DFT results

monoclinic Ag<sub>2</sub>Ba<sub>4</sub>Rh [C2/m, No. 12] by DFT (r2SCAN) (remark: metallic, and in good metals electrons carry most of the heat) => bulk-to-shear modulus ratio 2.14, v<sub>l</sub> 2.47 km/s, S-wave velocity V<sub>S</sub> 1.33 km/s, mean sound velocity v<sub>m</sub> 1.48 km/s, Debye temperature (Θ<sub>D</sub>) 130 K, minimum lattice contribution to the thermal conductivity 0.25 W/mK
rhombohedral Ni<sub>3</sub>O<sub>7</sub>Zn [R-3, No. 148] by r2SCAN+U => bulk-to-shear modulus ratio 2.47, v<sub>l</sub> 5.96 km/s, S-wave velocity V<sub>S</sub> 3.05 km/s, mean sound velocity v<sub>m</sub> 3.42 km/s, Debye temperature (Θ<sub>D</sub>) 472 K, minimum lattice contribution to the thermal conductivity 1.4 W/mK
trigonal O<sub>6</sub>RuScTi [P-31c, No. 163] by DFT (r2SCAN) => bulk-to-shear modulus ratio 2.08, v<sub>l</sub> 7.97 km/s, S-wave velocity V<sub>S</sub> 4.32 km/s, mean sound velocity v<sub>m</sub> 4.82 km/s, Debye temperature (Θ<sub>D</sub>) 643 K, minimum lattice contribution to the thermal conductivity 1.9 W/mK
MgMn5O9F [P1] by r2SCAN+U => bulk-to-shear modulus ratio 1.48, v<sub>l</sub> 5.82 km/s, S-wave velocity V<sub>S</sub> 3.47 km/s, mean sound velocity v<sub>m</sub> 3.84 km/s, Debye temperature (Θ<sub>D</sub>) 505 K, minimum lattice contribution to the thermal conductivity 1.4 W/mK